With r2SCAN+rVV10, we obtain for the (100) surface of AgGaTe2 (P21/c) (7.6 Å film) an electron affinity χ of 3.68 eV.
With HSEsol, we obtain for a sheet of InSbS2Se (P21/m) (2 layers) an electron affinity χ of 4.21 eV.
With r2SCAN+rVV10, we obtain for a neutral iodine vacancy in a sheet of Ca₂I₆Mn (36 atoms per supercell) an electron affinity χ of 3.22 eV.
Calculations on the (101) surface of BaMgBiH (P4/nmm) (8.4 Å film) with LDA yield an electron affinity χ of 3.53 eV.
Calculations on a (010)-oriented surface of GeHfN₂O (Cc, #9) (12.3 Å thick film) with LDA yield an electron affinity χ of 2.93 eV.
With HSE06, we obtain for a (100)-cut slab of CuLi₅O₄ (~10 Å thick, indexed on the ordered crystal's axes, outermost Li replaced by K) an electron affinity χ of 0.63 eV.
With r²SCAN, we obtain for a (100)-oriented surface of As₃Ga₂In (C2, #5) (6.1 Å thick film) an electron affinity χ of 4.46 eV.
With LDA, we obtain for the (010) surface of NaO (Immm) (19.4 Å film) an electron affinity χ of 2.61 eV.
With PBEsol, we obtain for the (10-11) surface of SrMg2As2 (P-3m1) (6.8 Å film) an electron affinity χ of 2.40 eV.
Calculations on a nanosheet of S₇SeSn₂Zr₂ (Pm, #6) (thickness of 2 layers) with r2SCAN+rVV10 (remark: doubtful) yield an electron affinity χ of 6.25 eV.
Calculations on a nanosheet of ordered Hf₀.₅Zr₀.₅S₂ (C2/m, #12) (thickness of 2 layers) with r2SCAN+D3(BJ) yield an electron affinity χ of 5.25 eV.
Calculations on the (100) surface of KInTe2 (I4/mcm) (4.3 Å film) with MGGAC yield an electron affinity χ of 3.09 eV.